Computed values

We ran r2SCAN+rVV10 on Sn5Te4 [Cm] and found that its volumetric mass density is 6.31 g/cm^3, its energy relative to competing phases is 11 meV per atom, its crystal binding energy relative to isolated atoms is 3.28 eV/atom and its N(E_F) is 0.02 per eV per atom.
We ran r2SCAN+rVV10 on CuAu2TiSe4 [P-3] and found that its max. atomic moment is 0.05 μB, its saturation magnetic polarisation J_s is 0.01 T and its magnitude of the spin polarization at the Fermi level is 8 %.
When Ga4Si [I-4] is calculated with r²SCAN, the average volume per atom is 18.9 Å3/atom.
We ran r2SCAN+U on Cu2BeO3 [Cmc2_1] and found that its magnetic moment is 0.00 μB/atom.